DFT results

Formula & Space group & Theory & Lowest optical phonon at the zone centre (negative if imaginary) [cm⁻¹] \\
\hline
ordered ScIn0.5Ga0.5O3 & Cm, monoclinic & SevenNet-0+D3(BJ) (machine-learned potential) & 23.36 \\